Calculated properties

An Ag substitutional on Zn in perovskite zinc metagermanate [Pnma] (1/8 substitution) was studied in DFT (LDA), where its theoretical widest DOS gap near the Fermi level EF equals 0.854 eV and its theoretical gap between the highest occupied and lowest unoccupied levels equals 0.235 eV.
Within hybrid DFT (HSE06), a neutral Fr vacancy in FrNa2P [Pmmn] (32-atom cell) is found to have a theoretical widest DOS gap near the Fermi level EF of 0.458 eV, a theoretical gap between the highest occupied and lowest unoccupied levels of 0.056 eV, a net spin magnetization integrated over the cell of 1 Bohr magnetons and a largest on-site spin moment of 0.098 Bohr magnetons.